DFT results

## LiNbO₂ (space group P6₃/mmc), substitutional Ga on the Nb site, sublattice concentration 1/8
RS-DDH results
calculated occupied-unoccupied gap: 0.586 eV

## Nb12CS15 (space group Pm)
GFN1-xTB (tight binding) results
calculated occupied-unoccupied gap: 0.000 eV

## As₃CsZn₄ (space group P4/mmm)
r2SCAN+SOC results
calculated occupied-unoccupied gap: 0.101 eV

## BiGaZn (space group F4̄3m)
MS-PBEl results
calculated occupied-unoccupied gap: 0.000 eV

## CCl₆SeSr₆ (space group P4/mmm), neutral antisite C on the Cl sublattice (site 1 of 3), cell size N_atoms = 28
DFT (PBEsol) results
calculated occupied-unoccupied gap: 0.000 eV

## In3GaP3As (space group Amm2), neutral P vacancy (next to 4 In), 32-atom cell
hybrid DFT (HSE06) results
calculated occupied-unoccupied gap: 0.000 eV

## epsilon-CoSi, substitutional Al on the Co site, with 12.5% aluminum
hybrid DFT (HSE06) results
calculated occupied-unoccupied gap: 0.000 eV

## Bi₂O₂Sr₅ (space group P4/mmm), substitutional F on the O site, sublattice concentration 1/8
hybrid DFT (HSE06) results
calculated occupied-unoccupied gap: 0.000 eV

## O₄TaV (space group P2/c)
hybrid DFT (HSE06) results
calculated occupied-unoccupied gap: 2.553 eV
largest atomic spin magnetic moment: 1.665 μ_B

## CdHg₅SeTe₅ (space group P1), substitutional Cl on the Te site (site 1 of 5), sublattice concentration 1/10
DFT (r2SCAN) results
calculated occupied-unoccupied gap: 0.000 eV

## ordered Cs₁.₅Rb₀.₅CdPb (space group Pm)
DFT (LDA) results
calculated occupied-unoccupied gap: 0.105 eV

## α-BiO₅PbV, neutral vanadium vacancy, cell size N_atoms = 32
BEEF-vdW results
calculated occupied-unoccupied gap: 0.540 eV

## beta-MgMoO₄, substitutional Ru on the Mg site (site 1 of 2), sublattice concentration 1/4
r2SCAN0 results
calculated occupied-unoccupied gap: 3.544 eV

## ordered GeS₀.₂₅Se₀.₇₅, substitutional Sb on the Ge site (site 1 of 3) in a sheet, sublattice concentration 1/16
DFT (r2SCAN) results
calculated occupied-unoccupied gap: 0.000 eV

## CaO₆V₂ (space group C2/m), substitutional Ge on the O site (site 3 of 3), sublattice concentration 1/18
r2SCANh results
calculated occupied-unoccupied gap: 1.827 eV
cell spin magnetic moment: 4 μ_B

## Cu2InAlSe4 (space group I-42m), Tl substituting for In, 1 in 4
vdW-DF-cx results
calculated occupied-unoccupied gap: 0.000 eV

## AuCoO₂ (space group P6₃/mmc), neutral interstitial H, cell size N_atoms = 32
DFT (LDA) results
calculated occupied-unoccupied gap: 0.000 eV

## Cu₂O₂Sr (space group I4₁/amd), substitutional Cd on the Cu site, with 12.5% cadmium
hybrid DFT (HSE06) results
calculated occupied-unoccupied gap: 0.000 eV

## PbSeSnTe (space group Pmm2), neutral Se vacancy (next to 4 Pb and 2 Sn), cell size N_atoms = 32
hybrid DFT (HSE06) results
calculated occupied-unoccupied gap: 0.037 eV

## Hf₃S₂Se₈Sn₂ (space group P3̄m1)
rVV10 results
calculated occupied-unoccupied gap: 0.143 eV

## Ge₈Si₃Sn (space group C2)
DFT (PBEsol) results
calculated occupied-unoccupied gap: 0.127 eV

## Cd₇S₃SeTe₃ (space group Cm), substitutional Bi on the Te site (site 1 of 3), sublattice concentration 1/9
hybrid DFT (HSE06) results
calculated occupied-unoccupied gap: 0.000 eV

## ordered MoSSe₀.₅Te₀.₅ (space group P6̄m2), substitutional Br on the Se site, sublattice concentration 1/6
r2SCAN+rVV10 results
calculated occupied-unoccupied gap: 0.000 eV

## ordered WSSe₀.₅Te₀.₅ (space group P3m1), substitutional As on the Te site (site 2 of 2), sublattice concentration 1/6
DFT (r2SCAN) results
calculated occupied-unoccupied gap: 0.000 eV

## Cd₅S₃Se₃Zn (space group P3m1), neutral antisite S on the Se sublattice (site 3 of 3), cell size N_atoms = 36
PBE0 results
calculated occupied-unoccupied gap: 2.384 eV

## Ge₅Si (space group P31m), substitutional As on the Si site, with 16.7% arsenic
DFT (LDA) results
calculated occupied-unoccupied gap: 0.000 eV

## BaSrSn2Se4 (space group P2/m), Ag substituting for Sn (site 1 of 2), 1 in 8
DD-r2SCANH results
calculated occupied-unoccupied gap: 0.000 eV

## AgCl₆KRu (space group P312), neutral interstitial K, cell size N_atoms = 27
hybrid DFT (HSE06) results
calculated occupied-unoccupied gap: 0.184 eV
cell spin magnetic moment: 5 μ_B
largest atomic spin magnetic moment: 1.251 μ_B

## Sn3Ge4S3Te4 (space group Cm), As substituting for Te (site 1 of 4), 25% As
optB88-vdW results
calculated occupied-unoccupied gap: 0.000 eV

## ordered PbSnS₁.₅Se₀.₅ (space group R3̄m), substitutional Ga on the Pb site, sublattice concentration 1/8
hybrid DFT (HSE06) results
calculated occupied-unoccupied gap: 0.000 eV

## Ga15HgP8As8 (space group P1)
hybrid DFT (HSE06) results
calculated occupied-unoccupied gap: 0.000 eV

## Ga2Al2BAs5 (space group Cm), neutral Al-on-As antisite (site 4 of 5), 30-atom cell
RS-DDH results
remark: doubtful: the step to a band edge, which was taken from another method's bands, may not hold here
calculated occupied-unoccupied gap: 0.000 eV